DFT results

Compound; Symmetry; Case; Theory; Remark; Result
Sc2InAlN4; P4/mmm; neutral Sc vacancy, 32-atom cell; r2SCAN meta-GGA; doubtful: the moment doesn't fit the electron count, so bands are partly filled on this k-mesh; "net spin magnetic moment per cell 1.825 μ_B; highest spin magnetic moment among all atomic sites 0.568 μ_B"
Fe4Co4PtNi; P4mm, No. 99; point defect Cr_Fe (site 1 of 4), substitution level 1/16; r2SCAN+rVV10; doubtful; net spin magnetic moment per cell 80.2 μ_B
SiO2 (silica); P1, No. 1; point defect Au_Si (site 2 of 4), substitution level 1/8; r2SCAN meta-GGA; -; "net spin magnetic moment per cell 1 μ_B; highest spin magnetic moment among all atomic sites 0.538 μ_B; median of the optical transition energies 11.11 eV"
In7P6As; P1, No. 1; point defect V_In^× (site 1 of 7), calculated in a cell of 28 atoms; TM; doubtful; "net spin magnetic moment per cell 0.331 μ_B; highest spin magnetic moment among all atomic sites 0.047 μ_B"
Sr3Sn2O7; Cmcm, No. 63; point defect K_Sr (5-fold site), substitution level 1/12; HSE06 hybrid DFT; -; net spin magnetic moment per cell 1 μ_B
ScInF4; P-1; Ti substituting for Sc, 1 in 6; DFT-LDA; -; "net spin magnetic moment per cell 1 μ_B; highest spin magnetic moment among all atomic sites 0.980 μ_B"
K2BC3N3; Fdd2; S substituting for N (4-fold site), 1 in 12; r2SCAN+D4; -; "net spin magnetic moment per cell 1 μ_B; highest spin magnetic moment among all atomic sites 0.320 μ_B"
VMoF6; R-3; neutral Mo vacancy, 32-atom cell; DFT (PBEsol); -; "net spin magnetic moment per cell 14 μ_B; highest spin magnetic moment among all atomic sites 1.803 μ_B"
Na4MgSi2Se6; C2; neutral Se-on-Na antisite (site 1 of 4), 26-atom cell; DFT (PBEsol); doubtful: the moment doesn't fit the electron count, so bands are partly filled on this k-mesh; "net spin magnetic moment per cell 0.834 μ_B; highest spin magnetic moment among all atomic sites 0.330 μ_B"
β-Ge3N4; P63/m; Au substituting for Ge, 1 in 18; DFT-LDA; -; "net spin magnetic moment per cell 1 μ_B; highest spin magnetic moment among all atomic sites 0.234 μ_B"
W3ReSSe7; Pm, No. 6; point defect N_Se (site 5 of 7), N doping level: 7.14%; rVV10; doubtful; net spin magnetic moment per cell 0.000 μ_B
antiferrodistortive strontium titanate; -; point defect Bi_Ti, substitution level 1/8; ωB97X; doubtful; "net spin magnetic moment per cell 0.500 μ_B; highest spin magnetic moment among all atomic sites 0.136 μ_B"
In6P4AsSb; P3m1; Si substituting for As, 1 in 4; DFT-LDA; doubtful: the moment doesn't fit the electron count, so bands are partly filled on this k-mesh; "net spin magnetic moment per cell 0.554 μ_B; highest spin magnetic moment among all atomic sites 0.093 μ_B"
Mg2PdO4; Cmmm, No. 65; point defect Ir_Pd, substitution level 1/4; r2SCANh; -; net spin magnetic moment per cell 1 μ_B
Ga2PAs; Pmc21; neutral As vacancy (site 1 of 2), 32-atom cell; N12; doubtful; "net spin magnetic moment per cell 0.151 μ_B; highest spin magnetic moment among all atomic sites 0.018 μ_B"
MgAl2O4; I41/amd; Fe substituting for Mg, 1 in 4; rSCAN; -; "net spin magnetic moment per cell 4 μ_B; highest spin magnetic moment among all atomic sites 3.568 μ_B"
K2TlSbCl6; R3, No. 146; point defect V_Cl^× (site 1 of 2), calculated in a cell of 30 atoms; r2SCAN+D3(BJ)-ATM; -; "net spin magnetic moment per cell 1 μ_B; highest spin magnetic moment among all atomic sites 0.401 μ_B"
K3CaHP2O8; C2/m, No. 12; point defect Si_P, substitution level 1/8; DFT (PBEsol); -; "net spin magnetic moment per cell 0.965 μ_B; highest spin magnetic moment among all atomic sites 0.173 μ_B"
eulytine (bismuth orthosilicate); -; point defect Ir_Si, substitution level 1/6; DFT (PBEsol); -; "net spin magnetic moment per cell 3 μ_B; highest spin magnetic moment among all atomic sites 1.639 μ_B"
vacancy-ordered double perovskite Rb2ZrCl6; Fm-3m; neutral Cl interstitial, 36-atom cell; r2SCAN meta-GGA; -; "net spin magnetic moment per cell 1 μ_B; highest spin magnetic moment among all atomic sites 0.390 μ_B"
SrMn2Sb2; P-3m1, No. 164; point defect Si_Sb, substitution level 1/12; r2SCAN meta-GGA; doubtful; "net spin magnetic moment per cell 0.111 μ_B; highest spin magnetic moment among all atomic sites 4.362 μ_B"
Cd2Zn5S5Te2; R3m, No. 160; point defect N_S (site 1 of 5), substitution level 1/15; r2SCAN+D3(BJ)-ATM; doubtful: the moment doesn't fit the electron count, so bands are partly filled on this k-mesh; "net spin magnetic moment per cell 0.539 μ_B; highest spin magnetic moment among all atomic sites 0.053 μ_B"
orthorhombic perovskite calcium zirconate; -; point defect Ta_Ca, substitution level 1/8; r2SCAN+rVV10; -; "net spin magnetic moment per cell 1 μ_B; highest spin magnetic moment among all atomic sites 0.361 μ_B"
theta-alumina; -; point defect Cd_Al (4-fold site), substitution level 1/16; r2SCAN+rVV10; doubtful: the cell isn't fully relaxed; "net spin magnetic moment per cell 1 μ_B; highest spin magnetic moment among all atomic sites 0.340 μ_B"
ZnN6; P1, No. 1; point defect In_Zn, substitution level 1/4; r2SCAN+D4; -; "net spin magnetic moment per cell 1 μ_B; highest spin magnetic moment among all atomic sites 0.201 μ_B"
CdHg2ZnS4; I-42m; Sb substituting for S, 1 in 16; AM05; doubtful; "net spin magnetic moment per cell 0.120 μ_B; highest spin magnetic moment among all atomic sites 0.026 μ_B"
SeS2; P1; Bi substituting for Se (site 1 of 2), 1 in 12; DFT-LDA; -; "net spin magnetic moment per cell 1 μ_B; highest spin magnetic moment among all atomic sites 0.241 μ_B"
Ba3ScFe2O9; P-3m1, No. 164; point defect V_O^× (next to 1 Fe), calculated in a cell of 30 atoms; HSE12s; -; "net spin magnetic moment per cell 16 μ_B; highest spin magnetic moment among all atomic sites 4.035 μ_B"
β′-MoO3; P21/c; Rh substituting for Mo (site 2 of 2), 1 in 8; DFT (PBEsol); -; "net spin magnetic moment per cell 3 μ_B; highest spin magnetic moment among all atomic sites 0.949 μ_B"
Cs6OTe2; Fm-3m, No. 225; point defect As_Te, As doping level: 25%; r2SCAN+D3(BJ)-ATM; -; "net spin magnetic moment per cell 1 μ_B; highest spin magnetic moment among all atomic sites 0.840 μ_B"
B3 magnesium selenide; -; point defect Cr_Mg, Cr doping level: 3.7%; r2SCAN meta-GGA; -; "net spin magnetic moment per cell 4 μ_B; highest spin magnetic moment among all atomic sites 3.671 μ_B"
SrS2 (strontium disulfide); C2/c, No. 15; point defect V_Sr^×, calculated in a cell of 24 atoms; TASK; doubtful: the moment doesn't fit the electron count, so bands are partly filled on this k-mesh; "net spin magnetic moment per cell 1.673 μ_B; highest spin magnetic moment among all atomic sites 0.121 μ_B"